Simulation summary

Calculations on Mg2CdZn2Se5 in R3m with DFT (PBEsol) yield a CBM effective mass of 0.11 mₑ. With SOGGA, we obtain for a Sn atom occupying a Si lattice site in orthorhombic Pd1 Sc1 Si1 in #62 (substitution level 1/8) a DOS near E$_F$ (about ±0.4 eV) of 0.542 states/eV per atom. Calculations on monoclinic Cd8 Hg2 S3 Se6 Te1 in #6 with DFT (PBEsol) (remark: doubtful: the k-mesh, or the interpolation on it, may be too coarse) yield a unit-cell edge length a of 7.435 Å and a b of 4.283 Å. Calculations on the (010) surface of Si in P21/m (7.7 Å film, hydrogen-capped) with N12-SX yield a computed energy band gap of 2.8 eV. Experiment gives bulk Si (phase not stated) a band gap of 1.12 eV (near room temperature). Calculations on a vanadium atom occupying an Ag lattice site in chalcopyrite AgInS$_2$ in #122 (V doping level: 10%) with DFT (LDA) (remark: doubtful: the moment doesn't fit the electron count, so bands are partly filled on this k-mesh) yield a net spin magnetization integrated over the cell of 3.471 μ_B and a largest local magnetic moment (spin contribution) of 2.696 μ_B. Calculations on a neutral Cu vacancy (site 1 of 7) in Cu14ZnSn in Amm2 (48-atom cell) with hybrid DFT (HSE06) yield a DOS near E$_F$ (about ±0.4 eV) of 0.237 states/eV per atom. With hybrid DFT (HSE06), we obtain for a neutral Ca-on-Zn antisite (site 2 of 2) in Ca2Zn2Bi3 in P-1 (28-atom cell, from the pure elements) (remark: doubtful: it includes the strain energy of another functional's geometry) a ΔE$_f$ of -0.7 eV. With DFT (PBEsol), we obtain for a thin (110)-oriented layer of Co2 Mg1 Nb1 (thickness of about 9 Å, with substitution of the outermost Co by Ni) a net spin moment of 0.1 Bohr magnetons per atom. With SevenNet-0+D3(BJ) (machine-learned potential), we obtain for monoclinic Sb3 Sc1 Se4 Te2 in #6 (remark: without LO-TO splitting) a highest-frequency Γ mode without LO–TO splitting of 206 cm⁻¹. With HISS, we obtain for the (001) surface of GdS2 in P21/c (15.5 Å film) a computed energy band gap of 1.9 eV. Calculations on Hg substituting for Ga (site 2 of 2) in beta-Ga2Se3 in Cc (1 in 20) with PBEsol+D3 (remark: doubtful: it includes the strain energy of another functional's geometry) yield a substitutional energy of 1.4 eV. Calculations on Co substituting for Pd (4-fold site) in BaPd2P2 in Cmme (1 in 12) with DFT (PBEsol) yield a unit-cell edge length a of 6.123 Å, a b of 6.153 Å, a c of 9.822 Å, an average nearest-neighbor distance at the 4-coordinate dopant site of 2.289 Å and a relative change in volume per atom of -0.702 %. With r²SCAN+D3(BJ)-ATM, we obtain for an Al atom occupying a Hg lattice site in monoclinic Cu1 F5 Hg1 in #12 (substitution level 1/4) a substitutional energy of -8.7 eV. Calculations on neutral interstitial Al in tetragonal Al1 Cu3 Y2 Zn4 in #115 (40-atom supercell) with DFT (r2SCAN) yield a maximum host-atom displacement Δr$_{max}$ of 2.240 Å. Calculations on a thin (010)-oriented layer of Al1 Ce2 Ru2 (thickness of about 10 Å, with substitution of the outermost Ce by Lu) with DFT (PBEsol) (remark: doubtful: the cells may differ in a second way, such as a distortion that only some of them made, so their differences needn't come from the stated change) yield a DOS near E$_F$ (about ±0.2 eV) of 1.005 states/eV per atom. Calculations on hexagonal O11 Sr1 Ta4 in #182 with r²SCAN+rVV10 yield an E$_f$ of -3.3 eV atom⁻¹. Calculations on monoclinic Sb2 Te5 in #12 with rVV10 yield a mean interlayer spacing ⟨d⟩ of 7.005 Å. With LDA (VWN), we obtain for tetragonal Fe1 Ni1 Pd2 in #123 a DOS near E$_F$ (about ±0.4 eV) of 1.030 states/eV per atom, a spin polarisation in the vicinity of the Fermi level of -59.99 % and a largest local magnetic moment (spin contribution) of 3.089 μ_B. With r²SCAN+D3(BJ)-ATM, we obtain for a neutral Li vacancy (4-fold site) in triclinic Cs2 Li2 O4 Ti1 in #2 (36-atom cell, chemical potentials of the pure elements) (remark: doubtful: it includes the strain energy of another functional's geometry) a ΔE$_f$ of 4.7 eV. With WC, we obtain for cubic VN a computed energy band gap of 0.0 eV. Experiment gives it a band gap of 0 eV (NaCl type, a metal, no gap). Calculations on triclinic Cu10 I2 Sn5 Te13 in #1 (far configuration) with hybrid DFT (HSE06) (remark: doubtful: the average over energy may be far from the value at the Fermi level itself, and can even change the other way) yield a DOS near E$_F$ (about ±0.4 eV) of 0.213 states/eV per atom. Calculations on Pb substituting for Sn in La2YSn in P4/mmm (12.5% Pb) with hybrid DFT (HSE06) yield a DOS near E$_F$ (about ±0.4 eV) of 0.985 states/eV per atom. Calculations on a (010)-oriented monoclinic Ag2 S5 Sr2 Zr1 surface in #12 (3.9 Å thin film) with DFT (PBEsol) yield an E$_{vac}$ − E$_{VBM}$ of 5.9 eV. Calculations on a Se atom occupying a Sn lattice site in cubic perovskite BaSnO$_3$ (substitution level 1/8) with DFT (r2SCAN) yield a unit-cell edge length a of 4.138 Å, an average nearest-neighbor distance at the 6-coordinate dopant site of 2.057 Å and a relative change in volume per atom of 0.492 %. With DFT (r2SCAN), we obtain for a (10$\bar{1}$0)-oriented hexagonal Ag7 Au2 surface in #189 (20.6 Å thin film) a DOS near E$_F$ (about ±0.2 eV) of 0.246 states/eV per atom. With DFT (PBEsol), we obtain for tetragonal Au3 Pd4 Sc1 in #139 a computed energy band gap of 0.0 eV. Calculations on a thin (110)-oriented layer of Ba4 Mg5 Y1 (approximately 12 Å thick, indexed in the ordered unit cell, with Ca on the outermost Ba sites) with hybrid DFT (HSE06) yield a DOS near E$_F$ (about ±0.2 eV) of 0.828 states/eV per atom. With r²SCAN+D3(BJ), we obtain for neutral B at an interstitial site in monoclinic Au3 La2 Pd2 in #12 (28-atom supercell) a DOS near E$_F$ (about ±0.4 eV) of 0.484 states/eV per atom. Calculations on a neutral W-on-Ta antisite (3-fold site) in Ta2NbWC3 in R3m (28-atom cell) with HISS yield a DOS near E$_F$ (about ±0.4 eV) of 0.301 states/eV per atom. With LDA+U, we obtain for tetragonal Cs2 Cu1 I6 Mn1 in #139 a computed energy band gap of 0.2 eV. Calculations on a thin (100)-oriented layer of Hf1 Mn2 P2 (approximately 8 Å thick, indexed in the ordered unit cell, with Fe on the outermost Mn sites) with PBEsol+DMFT yield a computed energy band gap of 0.0 eV. Calculations on a (110)-oriented tetragonal Co2 Pt3 surface in #139 (5.7 Å thin film) with hybrid DFT (HSE06) yield a computed energy band gap of 0.0 eV.